1. CrBaF6 (Fm-3m, #225), 120° spiral magnetic order: HSE06 (remark: doubtful) calculated E_gap 3.3 eV
2. VTe2 (Pnnm, #58): v2-sregTM (remark: not the ground state) calculated E_gap 0.0 eV